## PtSe2/In2Te3 heterobilayer with polar α-In2Se3-type In2Te3, 2×2 on √3×√3 cells, rotated by 30°, the polar layer strained to fit, as the polar layer's dipole switches from away from PtSe2 to toward it
rev-vdW-DF2 results
remark: not checked against measurements
change in electrostatic potential difference (top vacuum minus bottom vacuum): 1.584 V
Δ[E_CBM(PtSe2) − E_CBM(polar layer)]: -0.910 eV
average ESP shift at PtSe2 sites relative to polar-layer sites: 0.751 V

## ZrSe2 monolayer on a polar CuBiP2Se6 monolayer, √3×√3 on 1×1 cells, rotated by 30°, the polar layer strained to fit, as the polar layer's dipole switches from away from ZrSe2 to toward it
rev-vdW-DF2 results
remark: not checked against measurements
change in electrostatic potential difference (top vacuum minus bottom vacuum): 0.618 V
Δ[E_CBM(ZrSe2) − E_CBM(polar layer)]: -0.331 eV
average ESP shift at ZrSe2 sites relative to polar-layer sites: 0.311 V

## SnSe2/Ga2Se3 heterobilayer with polar α-In2Se3-type Ga2Se3, 1×1 on 1×1 cells, the polar layer strained to fit, as the polar layer's dipole switches from away from SnSe2 to toward it
rev-vdW-DF2 results
remark: not checked against measurements; rough, as the gap is nearly or fully closed
change in electrostatic potential difference (top vacuum minus bottom vacuum): 1.861 V